Computed values

Crystal	Space group	Case	Method	Remark	Result
hexagonal La2O3	P-3m1	interstitial Br, in the lowest form on its migration path	HSE06 hybrid DFT	not checked against measurements	lowest principal value of the elastic dipole tensor for q = -1, EF = E_VBM (positive = expansive) 27.3 eV; P2 (principal elastic dipole components ordered P1 ≤ P2 ≤ P3, positive = expansive), q = -1, EF = E_VBM 29.9 eV; P_max(q = -1, EF = E_VBM), largest eigenvalue of the elastic dipole tensor (positive = expansion) 35.8 eV
C	Fd-3m	N on C's site next to a vacancy of C, charge 0, spin 1/2, about Cs symmetry	PBEsol on HSE06 geometries	may be spin-contaminated	total spin-up minus spin-down population of the C atoms 0.98 electrons; total spin-up minus spin-down population of the N atoms 0.02 electrons
Ge(100)-p(2×2) (clean, buckled dimers)	-	Cl atom (in Cl2Si; bonded to Si; one of 2 alike) of the adsorbed product of the step SiCl3* → SiCl2* + Cl* (earlier: Si2Cl6 dissociates at its bond to SiCl3; SiCl3 = trichlorosilyl), 0.78 nm⁻² coverage	HSE06 ΔSCF on r2SCAN+rVV10 geometries	its lab check passed, but had no case like this; the product may have lower forms	EB(Cl 2p3/2) (adsorbate-free surface E_vac = 0, calibrated to one experimental line) 203.87 eV
Mg3CdTe4	P-43m	Fe_Mg, ordered alloy, chemical potentials referenced to the elemental phases	HSE06 hybrid DFT	a hybrid suits this metal reservoir poorly; not checked against measurements	defect formation energy at mid-gap 1.36 eV; most stable charge state with the Fermi level at midgap 0.00 e; formation energy E_f of the defect with charge +1 for a Fermi level at the top of the valence band 1.09 eV; formation energy E_f of the defect with charge 0 for a Fermi level at the top of the valence band 1.36 eV; formation energy E_f of the defect with charge -1 for a Fermi level at the top of the valence band 3.90 eV
amorphous oxide of In and Zn in the atomic ratio 5:1	-	O atom (bonded to 4 In at 2.07 to 2.46 Å), no defects, quench #7	r2SCAN meta-GGA	such values missed their lab check; a learned potential made the glass	C_Q(¹⁷O) 3.37 MHz; EFG asymmetry parameter η 0.28
C on N's site in a stack of monoclinic HfO2(010) between TiN(001) electrodes with 7.5 more O per nm²	-	in the electrode's outer plane at interface 1, at a site bonded to 5 Ti, 9.4×10¹³ per cm²	LAK	one site in one model; not checked against measurements	defect formation energy at the Fermi energy of the electrode relative to graphite and N2 molecules 2.49 eV
pristine Mo(110)	-	Nb atom (in Cl2Nb; bonded to 2 Cl, and to 4 Mo of the surface) of reacted NbCl5 (split into Cl2Nb (on Mo) and 3 × Cl (on Mo)), 0.89 nm⁻² coverage	r2SCAN ΔSCF on r2SCAN+rVV10 geometries	its lab check passed, but had no case like this; its calibration, in a metal, may not carry over; other products may be lower; less sure for a transition metal in a compound	EB(Nb 3d5/2) (EF = 0, calibrated to one experimental line) 203.41 eV
pristine W(110)	-	surface W atom (bonded to 10 W, and to O and C of the adsorbate; level with the adsorbate-free surface's top heavy atom; one of 2 alike) beside reacted COS (split into CO (on W) and S (on W)), 0.88 nm⁻² coverage	r2SCAN+rVV10	other products may be lower	length of the shortest tungsten–tungsten bond 2.68 Å; length of the longest tungsten–tungsten bond 3.20 Å; distance from surface W to the bonded O atom of the adsorbate 2.28 Å; distance from surface W to the bonded C atom of the adsorbate 2.29 Å
CuAu	P4/mmm	cleavage fracture on (111) planes, L1_0 ordered structure	r2SCAN meta-GGA	this method missed its lab check; leaves out plastic flow and lattice trapping	Griffith K_Ic for the least tough crack-front direction 0.397 MPa m^0.5; maximum Griffith mode-I fracture toughness over crack-front directions 0.508 MPa m^0.5
O vacancy near the interface of amorphous Al2O3 on one-layer MoS2	-	distance to interface 2 = 4.8 Å, in a-Al2O3, Al coordination number 3	TASK	one site in one model; a lower structure may be missing; the same calculation in HSE06 missed its lab check	effective correlation energy U_eff at charge state +1 -0.26 eV
two-layer PtSSe on PtS2 heterostructure in the AbC BaC stacking, with S-Pt-Se sequence from the bottom in the top layer	-	sites labeled bottom to top, uppercase for anions and lowercase for cations, strained to the same lattice parameter	rev-vdW-DF2	not checked against measurements	VB edge position relative to E_vac on the upper side -5.272 eV; conduction band edge with respect to the vacuum level above the slab -4.465 eV
4H-silicon carbide	P63mc	Mg_Si-Be_Si complex, hh configuration (hexagonal Si site + hexagonal Si site), total magnetic moment 2 μB for q = 0 and 1 μB for q = -1, metastable configuration for q = -1	DD-r2SCAN	the spin is unsure; such values missed their lab check	reorganization energy in charge state 0, from the optimized geometry of charge state -1 0.33 eV; Huang-Rhys parameter for charge state 0, from the relaxed geometry of charge state -1 4.8; effective vibrational energy ħΩ of the charge 0 state along the 0/-1 configuration coordinate 58 meV; reorganization energy in charge state -1, from the optimized geometry of charge state 0 0.33 eV; Huang-Rhys parameter for charge state -1, from the relaxed geometry of charge state 0 4.5; effective vibrational energy ħΩ of the charge -1 state along the 0/-1 configuration coordinate 64 meV